Calculated properties

Compound; Space group; Case; Method; Remark; Result
hexagonal intermetallic Ba5Ga2Al3Sn; #187; neutral vacancy on the tin sublattice, 44-atom simulation cell; HSE06; doubtful; DOS near EF (about ±0.4 eV) 0.271 states/eV per atom
perovskite NiLaO3; #167; phosphorus-for-nickel substitution, 1/8 substitution; r2SCAN; -; "DOS near EF (about ±0.4 eV) 0.063 states/eV per atom; spin polarization P close to the Fermi level 90.56 %; total magnetic moment per cell 9 μB; highest spin magnetic moment among all atomic sites 1.305 μB"
antiperovskite Co3SnC; Pm-3m; As substituting for Sn, 1 in 7; r2SCAN; -; "DOS near EF (about ±0.4 eV) 0.509 states/eV per atom; spin polarization P close to the Fermi level -35.36 %; total magnetic moment per cell 21.16 μB; highest spin magnetic moment among all atomic sites 1.066 μB"
orthorhombic intermetallic FeCoNi3; #63; (110) face, thickness t = 13.8 Å; r2SCAN; -; work function 4.48 eV
monoclinic Zn4SeTe2S; #8; -; PET-OMat-S (machine-learned potential); -; bulk modulus K 51 GPa
monoclinic Ga4NP2As; #6; sulfur-for-nitrogen substitution, 1/4 substitution; mBEEF; -; calculated occupied-unoccupied gap 0.000 eV
AuCuSn2; P3m1; In substituting for Sn (site 4 of 8), 1 in 24; optB88-vdW; -; DOS near EF (about ±0.4 eV) 0.343 states/eV per atom
monoclinic NbAsSe5; #11; sheet, 1 monolayer; HSE06+D3(BJ); -; work function 4.82 eV
trigonal Zr2Hf2SSe7; #156; -; HSE06+D3(BJ); -; "calculated largest spacing between adjacent energy levels near the Fermi level 1.023 eV; calculated occupied-unoccupied gap 1.023 eV"
tetragonal Ir2LaGeP; #129; -; PBEsol; -; bulk modulus K 183 GPa
tetragonal titanium molybdenum nitride (TiMoN); #129; neutral vacancy on the titanium sublattice, supercell size: 24 atoms, reference: pure elements; vdW-DF-C09; doubtful: it includes the strain energy of another functional's geometry; energy of formation 4.69 eV
cotunnite-type MnF2; Pnma; (001) surface, 6.9 Å film; HSEsol; not the ground state; electron affinity 3.16 eV